First-principles data

Q: What does SG4 give for As4Cd2GeSi [I-4, no. 82] (at 3 GPa) (remark: without LO-TO splitting)?
A: The highest-frequency Γ mode without LO–TO splitting is 399 cm-1.

Q: What does DFT (PBEsol) give for Au2BaNi [R-3m, no. 166] (remark: without LO-TO splitting)?
A: The highest-frequency Γ mode without LO–TO splitting is 200 cm-1.

Task: estimate the PET-MAD-S 1.6 (machine-learned potential) result for ordered Zn0.5Cd0.5Br2 [P222_1, no. 17] (remark: without LO-TO splitting).
Answer: highest-frequency Γ mode without LO–TO splitting 222 cm-1

Q: What does r2SCAN meta-GGA give for Hf2Pt3 [I4/mmm] (remark: without LO-TO splitting)?
A: The highest-frequency Γ mode without LO–TO splitting is 172 cm-1.

Task: estimate the DFT (PBEsol) result for MnO6Sr2Te [I4/m, no. 87] (remark: not the ground state; without LO-TO splitting).
Answer: highest-frequency Γ mode without LO–TO splitting 571 cm-1

Task: estimate the HSE06 hybrid DFT result for AlZn2 [Cmmm, no. 65] (remark: without LO-TO splitting).
Answer: highest-frequency Γ mode without LO–TO splitting 247 cm-1

Q: What does r2SCAN meta-GGA give for CdCu2GeSe3Te [Cm, no. 8] (-0.5% [010] uniaxial strain) (remark: without LO-TO splitting)?
A: The highest-frequency Γ mode without LO–TO splitting is 255 cm-1.

Task: estimate the DFT (PBEsol) result for Ag2AuF6K3 [C2/m, no. 12] (remark: without LO-TO splitting).
Answer: highest-frequency Γ mode without LO–TO splitting 527 cm-1

Task: estimate the DFT (PBEsol) result for Mn5Ni [P-62m, no. 189] (remark: without LO-TO splitting).
Answer: highest-frequency Γ mode without LO–TO splitting 303 cm-1

Task: estimate the PET-OMAD-S (machine-learned potential) result for Ga3AlSb3As [Cm] (remark: without LO-TO splitting).
Answer: highest-frequency Γ mode without LO–TO splitting 330 cm-1

Task: estimate the r2SCAN meta-GGA result for Cl6NiPd [R-3, no. 148] (remark: not the ground state; without LO-TO splitting).
Answer: highest-frequency Γ mode without LO–TO splitting 313 cm-1

Task: estimate the HISS result for GaIr2Y2 [Immm, no. 71] (remark: without LO-TO splitting).
Answer: highest-frequency Γ mode without LO–TO splitting 237 cm-1

Task: estimate the MACE-MPA-0 (machine-learned potential) result for Ca2Zn3 [Immm, no. 71] (remark: without LO-TO splitting).
Answer: highest-frequency Γ mode without LO–TO splitting 165 cm-1

Task: estimate the HSE06 hybrid DFT result for GeO4Rh [Cmmm, no. 65] (+1% [010] uniaxial strain) (remark: without LO-TO splitting).
Answer: highest-frequency Γ mode without LO–TO splitting 820 cm-1

Task: estimate the PET-MAD-S 1.6 (machine-learned potential) result for HfTiAu2 [P4mm] (-2.25% biaxial strain in the (001) plane, other dimensions held) (remark: without LO-TO splitting).
Answer: highest-frequency Γ mode without LO–TO splitting 259 cm-1

Q: What does r2SCAN+D4 give for Al4As3In2P3 [P3m1, no. 156] (remark: without LO-TO splitting)?
A: The highest-frequency Γ mode without LO–TO splitting is 462 cm-1.